First-principles data

compound, space group, case, functional, remark, result
α-Al2O3, R-3c, "Ca on Al's site next to F on O's site, charge -1, spin 1/2, about C1 symmetry", r2SCAN on HSE06 geometries, this charge is never the stable one, total net spin on aluminum atoms 0.45 electrons; total net spin on calcium atoms 0.12 electrons; total net spin on fluorine atoms 0.13 electrons; total net spin on oxygen atoms 0.30 electrons
wurtzite AlN, P63mc, "Mg on Al's site next to S on N's site, charge +1, spin 1/2, about Cs symmetry", r2SCAN on HSE06 geometries, -, total net spin on aluminum atoms 0.00 electrons; total net spin on magnesium atoms 0.03 electrons; total net spin on nitrogen atoms 0.92 electrons; total net spin on sulfur atoms 0.05 electrons